{"compound": "Ag2In5", "space_group": "I4/mmm", "system": "Al substituting for In (site 2 of 3), 1 in 25", "method": "r²SCAN", "⟨d⟩ from the doped site to its 13 NNs [Å]": 3.157, "relative change in mean atomic volume [%]": -0.992}
{"compound": "B20 CoSi", "system": "Sb_Co defect, 25% Sb-doped", "method": "GGA-PBEsol", "⟨d⟩ from the doped site to its 13 NNs [Å]": 3.039, "relative change in mean atomic volume [%]": 34.93}